PET-OMAD-S (machine-learned potential) predicts that ordered In$_{0.8}$Ga$_{0.2}$P [I-4m2, No. 119] has a lowest zone-centre optic mode frequency (negative when imaginary) of 53.86 cm^-1.
PET-OMat-S (machine-learned potential) gives NbAlBa$_2$Se$_6$ [P4/mmm, No. 123] a lowest zone-centre optic mode frequency (negative when imaginary) of -86.46 cm^-1.
GFN1-xTB (tight binding) predicts that 3R-tungsten diselenide has a lowest zone-centre optic mode frequency (negative when imaginary) of 182.2 cm^-1.
PET-OMat-S+D3(BJ) (machine-learned potential) predicts that GeSnAs2 [R3m] has a lowest zone-centre optic mode frequency (negative when imaginary) of 35.11 cm^-1.